Simulation summary

α-Al2O3 [R-3c], F on O's site next to Mg on Al's site, in its lowest form at each charge
functional: HSE06 hybrid DFT
remark: the pair may not be bound; a charge isn't stable at this strain; not checked against measurements
thermodynamic transition level ε(0/-2) relative to the valence band maximum under +2% biaxial strain in the (001) plane: 7.568 eV

Al2O3-covered In0.5Ga0.5As(110), mean line of the regular O atoms inside the amorphous Al2O3 in a stack
functional: PBEsol on HSE06 geometries
remark: one small model of the interface; the alloy is an ordered stand-in
1σ site-to-site variation in initial-state ΔBE(O 1s): 0.51 eV

gas-phase reaction Ti(NEt2)4 + HF → TiF(NEt2)3 + HNEt2
functional: transition-state theory on r2SCAN-D4//PBE0-D3(BJ)
remark: not checked against measurements; the reactants first form a complex; the barrier from the reactants' complex may be much higher
log10 of the pseudo-first-order rate constant in s⁻¹ at 100 Pa of co-reactant and 300 °C: 6.3
log10 of the pseudo-first-order rate constant in s⁻¹ at 100 Pa of co-reactant and 400 °C: 5.6

ferroelectric orthorhombic hafnium oxide, O self-interstitial neighboring an interstitial H atom, charge 0, spin 1/2, about C1 symmetry, nucleus: H with 1 O at 0.99 Å and 1 Hf at 2.26 Å, part of the defect, 3.2 Å from the atom with the most spin
functional: PBEsol on HSE06 geometries
remark: this charge is never the stable one; the electron may be partly the host's own
isotropic ¹H HFCC a_iso: 5.41 MHz
¹H dipolar hyperfine coupling T (A∥ = a_iso + 2T): 2.43 MHz
site spin magnetisation (Voronoi-cell integration): 0.004 electrons

bare Mo(110) surface, reaction GaMe3 → C3H8Ga* + H* (by C-H scission; GaMe3 = trimethylgallium) at a full inhibitor layer of (dimethylamino)trimethylsilane (bound by SiMe3(NMe2) → SiC5H14N* + ½ H2; 2.0 per nm²), simulation cell cross-section 1.54 nm²
functional: optB88-vdW//r2SCAN+rVV10
remark: not checked against measurements; other bonds change too; the inhibitors move aside, over an unknown barrier; the top may be a constrained point on the way into the layer
energy of the transition state with respect to the separated reactants: 0.33 eV
ΔE_TS = E_TS(with inhibitor) − E_TS(without inhibitor), best site on each surface: 1.41 eV

a-Si3N4 slab terminated by NH2 (4.3 nm⁻²) and NH (4.3 nm⁻²), reaction N-H* + Ru(EtCp)2 → N-Ru(EtCp)* + EtCpH (Ru(EtCp)2 = bis(ethylcyclopentadienyl)ruthenium) at a full inhibitor layer of benzoic acid (bound by PhCOOH + NH2* → C7H5O2* + NH3; 4.3 per nm²), less one molecule per cell,, 10 Pa gas pressure, 1.16 nm² cell
functional: transition-state theory on r2SCAN+rVV10
remark: not checked against measurements; from a constrained structure, not a true saddle; its edge-sharing tetrahedra may be unusually reactive; one patch of a glass that a learned potential made; the final products' energy is unknown; the slab has a lower form; with estimated vibrations
log10 of the site-normalized net reaction rate in s⁻¹ at 150 °C, with competing channels neglected: -56.2
log10 of the site-normalized net reaction rate in s⁻¹ at 250 °C, with competing channels neglected: -45.8
log10 of the site-normalized net reaction rate in s⁻¹ at 350 °C, with competing channels neglected: -38.6

methylated amorphous SiO2 (a model of SiOCH), with 2.8 Si-CH3 and 1.4 OH per nm², reaction Ru(tmm)(CO)3 → Ru(tmm)(CO)2* + CO (Ru(tmm)(CO)3 = tricarbonyl(trimethylenemethane)ruthenium) at a full inhibitor layer of HCOOH (bound by HCOOH + OH* → CHO2* + H2O; 1.4 per nm²), 1.45 nm² cell, gas at 10 Pa
functional: transition-state theory on rev-vdW-DF2//r2SCAN+rVV10
remark: not checked against measurements; an unconfirmed saddle; one patch of a glass that a learned potential made; the slab may have a lower form; with estimated vibrations
log10 of the site-normalized net reaction rate in s⁻¹ at 150 °C, with competing channels neglected: -17.1
log10 of the site-normalized net reaction rate in s⁻¹ at 250 °C, with competing channels neglected: -14.0
log10 of the site-normalized net reaction rate in s⁻¹ at 350 °C, with competing channels neglected: -11.8

Ti6Si2B [P-62m], r2SCAN structure
functional: HSE06 + Boltzmann transport with a constant mean free path
remark: the same calculation in r2SCAN missed its lab check; so anisotropic that a polycrystal's value can lie far from the mean
ordinary Hall coefficient for B ∥ a and ω_cτ ≪ 1 at 295 K (R_H < 0 for electrons): 1.95 ×10⁻¹⁰ m³/C
initial slope dρ_H/dB of the ordinary Hall resistivity at 295 K for B ∥ c (negative if electron-like): 11.8 ×10⁻¹⁰ m³/C
ordinary R_H at 295 K (low-field limit, directional average, negative if electron-like): 5.22 ×10⁻¹⁰ m³/C

antipolar orthorhombic (Pbca) Hf0.5Zr0.5O2 doped with 12.5 cat.% C, zero pressure, one Hf14Zr14C4O64 SQS
functional: r2SCAN meta-GGA
remark: not checked against measurements
shortest axis of the pseudocubic unit cell: 5.037 Å
middle pseudocubic lattice parameter: 5.115 Å
longest pseudocubic lattice parameter: 5.257 Å

gaseous Si(OMe)3(OCH2CF3), name: trimethoxy(2,2,2-trifluoroethoxy)silane
functional: ωB97X-D3(BJ)
energy of zero-point vibrations: 4.871 eV

amorphous Ga-Zn mixed oxide with a molar Ga-to-Zn ratio of 1:2, Ga atom (bonded to 4 O at 1.80 to 1.87 Å) (the highest in coupling of 3 such), sample 2, generated by quenching, no defect introduced
functional: HSE06 on r2SCAN geometries
remark: such values missed their lab check; a learned potential made the glass; the sign means little, as η is near 1
⁷¹Ga quadrupolar coupling constant C_Q: 17.9 MHz

reaction Ru(C6H6)(chd)* → Ru(cyclo[CCHCHCHCHCH])(chd)* + H* on Ru(0001) precovered with 1.3 C6H6 per nm², 1.59 nm² cell, chd: 1,3-cyclohexadiene
functional: harmonic transition-state theory on RPBE//rev-vdW-DF2
remark: the barrier may be too high, as the path starts above the reactants' lowest state; the reactant is unbound in this method, so this means little
log10 of the forward rate coefficient in s⁻¹ at 200 °C: 7.8
log10 of the forward rate coefficient in s⁻¹ at 300 °C: 8.7
log10 of the forward rate coefficient in s⁻¹ at 400 °C: 9.3

transition state of the gas-phase reaction MoOF4 + B(OH)(OSiH3)2 → MoO(OB(OSiH3)2)F3 + HF, singlet path; second reactant: a molecular model of boron's hydroxyl; surface modeled: silica
functional: ωB97X-D3(BJ)
Mo···F separation in the bond undergoing cleavage: 2.18 Å
order of the breaking molybdenum-fluorine bond from Mayer analysis: 0.43
H···O separation in the bond undergoing cleavage: 1.16 Å
order of the breaking hydrogen-oxygen bond from Mayer analysis: 0.50
Mo···O separation in the nascent bond: 2.07 Å
Mayer bond index for the forming Mo-O bond: 0.55

wurtzite AlN with Ga on 4.17% of the cation sites and La on 4.17% of the cation sites, stress-free, one quasi-random Al44Ga2La2N48 cell, single domain
functional: GGA-PBEsol
remark: the same calculation in r2SCAN+rVV10 missed its lab check
piezoelectric strain constant d33: 6.5 pm/V
piezoelectric strain constant d31: -2.8 pm/V
piezoelectric strain constant d15: -4.6 pm/V
d33,f (clamped film, along c): 4.70 pm/V

CH3C(O)CHC(CH2)O on Al/Ir-terminated IrAl(110)
functional: rev-vdW-DF2
nearest-neighbour C_ads–Ir_surf distance: 2.23 Å
nearest-neighbour C_ads–Al_surf distance: 2.45 Å
nearest-neighbour O_ads–Al_surf distance: 1.84 Å
max. C-C bond length (adsorbate): 1.50 Å
maximum C–O bond distance in the adsorbate: 1.33 Å

Ni(cyclo[CCHCHCHCH])(CH2CHCH2) adsorbed on Al/Ni-terminated NiAl(110) precovered with 12.8 Al per nm², cell cross-section 0.94 nm^2
functional: r2SCAN+rVV10//rev-vdW-DF2
remark: the same calculation in rev-vdW-DF2 missed its lab check on clean surfaces; the surface itself rearranges; an adsorbed state may be short-lived
reaction energy of formation from solid nickel, gaseous CH4 and gaseous H2: 9.15 eV
change in E_ads with respect to the pristine surface (positive = less strongly bound): -0.49 eV

silicon, substitutional Te, N↑ − N↓ equivalent to 1 μB at q = +1 and 0 μB at q = 0
functional: HSE06 + one-dimensional multiphonon theory
remark: from an extrapolated curve; other routes probably dominate; such values missed their lab check badly, and real capture can be far faster
direct nonradiative multiphonon electron capture cross section at T = 300 K, initial charge state +1: 4.5e-15 cm²
direct nonradiative multiphonon electron capture cross section at T = 150 K, initial charge state +1: 5.5e-15 cm²
direct nonradiative multiphonon electron capture cross section at T = 450 K, initial charge state +1: 4.7e-15 cm²
electron capture coefficient C_n at 300 K by direct multiphonon capture, initial charge state +1: 9.2e-08 cm³/s
thermal activation energy of σ_n near 300 K, electron capture at q = +1: 0.00 eV

gas-phase reaction InBr3(py) → InBr3 + pyridine, py: pyridine
functional: a collision-limit estimate on CCSD(T)//PBE0-D3(BJ)
remark: not checked against measurements
upper limit of log10 k∞ (k∞ in s⁻¹) at 200 °C: 3.5
upper limit of log10 k∞ (k∞ in s⁻¹) at 300 °C: 6.0
upper limit of log10 k∞ (k∞ in s⁻¹) at 400 °C: 7.8

amorphous Ga-Zn mixed oxide with a molar Ga-to-Zn ratio of 1:1, Zn atom (neighbours O at 1.90, 1.93 and 1.94 Å; nearest metal Ga at 2.82 Å; 2.62 Å from the defect) at an O vacancy (charge +1; the missing O was bonded to 2 Ga and 1 Zn; nearest metals Ga at 1.8 Å, Ga at 1.9 Å, Zn at 2.6 Å, Ga at 3.5 Å and Ga at 3.8 Å)
functional: r2SCAN meta-GGA
remark: not checked against measurements; a learned potential made the glass; the isotropic part lacks core polarization; this form is never the stable one in HSE06
isotropic HFCC of ⁶⁷Zn: -2.9 MHz
smallest-magnitude principal value of the ⁶⁷Zn hyperfine tensor: -2.0 MHz
⁶⁷Zn hyperfine principal value (intermediate in magnitude): -3.1 MHz
⁶⁷Zn hyperfine principal value (largest in magnitude): -3.5 MHz

amorphous Si40O70 (SiOₓ, x = 1.75), reaction Si-O + H2O → Si-OH + H-O of one molecule with one Si-O bond, single typical site: bond length 1.62 Å, Si under attack with 4 O neighbors, departing O with 2 Si neighbors and a bond angle of 125°
functional: PBE0-D3(BJ) on r2SCAN+rVV10 geometries
remark: the glass is a bond-switching model
calculated Γ-point band gap of the cell before the molecule is introduced: 6.75 eV
calculated cell bandgap at the Γ point with the molecule adjacent, prior to reaction: 6.73 eV
calculated HOMO–LUMO gap of the product cell at Γ: 6.66 eV

orthorhombic CoYGe2 [Cmcm, no. 63], r2SCAN-optimized geometry with lattice parameters c < a < b
functional: LAK + Boltzmann transport with a constant relaxation time
remark: the same calculation in r2SCAN missed its lab check on Hall coefficients for a constant mean free path; so anisotropic that a polycrystal's value can lie far from the mean
ordinary Hall coefficient for B ∥ a and ω_cτ ≪ 1 at 295 K (R_H < 0 for electrons): 3.06 ×10⁻¹⁰ m³/C
ordinary R_H at 295 K (H ∥ b, low-field limit, negative if electron-like): 0.709 ×10⁻¹⁰ m³/C
initial slope dρ_H/dB of the ordinary Hall resistivity at 295 K for B ∥ c (negative if electron-like): 1.16 ×10⁻¹⁰ m³/C
ordinary R_H at 295 K (low-field limit, directional average, negative if electron-like): 1.64 ×10⁻¹⁰ m³/C

La-doped wurtzite Ga0.75Sc0.25N with La on 8.33% of cation sites, σ = 0, monodomain, single SQS configuration, Ga32Sc12La4N48
functional: HSE06 hybrid DFT
remark: not checked against measurements
piezoelectric stress coefficient e33: 1.76 C m⁻²
piezoelectric stress coefficient e31: -0.51 C m⁻²
piezoelectric stress coefficient e15: -0.34 C m⁻²
effective piezoelectric stress coefficient e31,f of a clamped film: -1.37 C m⁻²

gaseous HfEt(NMe2), name: (dimethylamido)(ethyl)hafnium
functional: ωB97M-V//ωB97X-D3(BJ)
remark: more diffuse functions might bind the anion more
Hf 5d character of the added electron's orbital in the geometry-optimised anion: 89 %
fraction of the excess-electron orbital not spanned by the occupied free-atom shells at the anion equilibrium geometry: 9 %
excess-electron orbital RMS radius (optimised anion): 1.8 Å

InGaZnO4 with an amorphous structure, O atom (bonded to 2 In, 1 Ga and 1 Zn at 1.85 to 2.13 Å), sample 6, generated by quenching, no defect introduced
functional: HSE06 on r2SCAN geometries
remark: such values missed their lab check; a learned potential made the glass
electric quadrupole coupling constant C_Q of the O-17 nucleus: 1.44 MHz